a (010)-oriented MnCoAlB2 surface (Amm2) (slab thickness = 8.7 Å) was studied in DFT (PBEsol), where its density of states within about 0.2 eV of the Fermi level equals 0.689 states/eV per atom.